Calculated properties

Ta5Si3N [P63/mcm]; r2SCAN+SOC; electronic DOS in a window of about ±0.4 eV centered on the Fermi energy 0.351 states/eV per atom
SnPtMg [F-43m], neutral point defect V_Pt, 24-atom supercell; HSE06 hybrid DFT; electronic DOS in a window of about ±0.4 eV centered on the Fermi energy 0.375 states/eV per atom
B2 PdAl [Pm-3m]; MS1; electronic DOS in a window of about ±0.4 eV centered on the Fermi energy 0.315 states/eV per atom
Sn2In3AgS8 [R3m]; r2SCAN+rVV10 (remark: doubtful: the average over energy may be far from the value at the Fermi level itself, and can even change the other way); electronic DOS in a window of about ±0.4 eV centered on the Fermi energy 0.077 states/eV per atom
AlPdSr2 [R3m], neutral point defect V_Pd, 28-atom supercell; DFT (PBEsol); electronic DOS in a window of about ±0.4 eV centered on the Fermi energy 0.881 states/eV per atom
Zn2TiMg [P4/mmm]; r2SCAN+D3(BJ)-ATM; electronic DOS in a window of about ±0.4 eV centered on the Fermi energy 0.519 states/eV per atom
Zn3LaGe [Fmm2]; r2SCAN meta-GGA; electronic DOS in a window of about ±0.4 eV centered on the Fermi energy 0.258 states/eV per atom; arithmetic mean of the Voigt and Reuss shear moduli 54.47 GPa; Hill Young's modulus E_H 133.5 GPa; Poisson's ratio (Voigt–Reuss–Hill average) 0.226; v_L (polycrystal) 4.679 km/s; transverse wave speed c_T in a polycrystalline solid 2.784 km/s
Sc7As2Te2 [Imm2], neutral point defect V_Te (8-fold site), 33-atom supercell; DFT (PBEsol) (remark: doubtful: the average over energy may be far from the value at the Fermi level itself, and can even change the other way); electronic DOS in a window of about ±0.4 eV centered on the Fermi energy 1.063 states/eV per atom